Simulation summary

compound & system & theory & remark & shortest Cl(adsorbate)-Al(surface) bond length [angstrom] & shortest B(adsorbate)-O(surface) bond length [angstrom] & largest adsorption-induced change in B-Cl bond length [angstrom] \\
\hline
BCl3 adsorbed on amorphous Al2O3 with 7.2 F per nm² & coverage 0.90 per nm², intact & r2SCAN+rVV10 & partly dissociated, with a bond stretched by over 18%; one small patch, and a learned potential made the glass; the surface is metastable, as it has a lower form; at best metastable, as a reacted form is lower in r2SCAN+rVV10; a bond of the surface opens & 2.25 & 1.41 & 0.341 \\